Calculated properties

GLLB-SC gives wolframite-type ScNbO4 a calculated Eg,dir − Eg (GLLB-SC) of 0.05 eV. GLLB-SC predicts that AgZnGaS3 (I-42d) has a calculated Eg,dir − Eg (GLLB-SC) of 0.00 eV. GLLB-SC predicts that trigonal KNaTeO3 (P-3) has a calculated Eg,dir − Eg (GLLB-SC) of 0.24 eV. GLLB-SC predicts that tetragonal ZnCN2 (I-42d) has a calculated Eg,dir − Eg (GLLB-SC) of 0.37 eV. GLLB-SC predicts that Mg2CdTe3 (Cc) has a calculated Eg,dir − Eg (GLLB-SC) of 0.00 eV. GLLB-SC gives zircon-type BiVO4 a calculated Eg,dir − Eg (GLLB-SC) of 0.00 eV. GLLB-SC predicts that tetragonal LiBS2 (I-42d) has a calculated Eg,dir − Eg (GLLB-SC) of 0.00 eV. GLLB-SC gives monoclinic Mg2CdSe3 (Cc) a calculated Eg,dir − Eg (GLLB-SC) of 0.00 eV. GLLB-SC predicts that hexagonal Bi2Si3O9 (P63/m) has a calculated Eg,dir − Eg (GLLB-SC) of 0.00 eV. GLLB-SC predicts that monoclinic ordered AgGaSe0.5S1.5 (C2) has a calculated Eg,dir − Eg (GLLB-SC) of 0.00 eV. GLLB-SC predicts that rhombohedral ZnInAsTe (R3m) has a calculated Eg,dir − Eg (GLLB-SC) of 0.00 eV.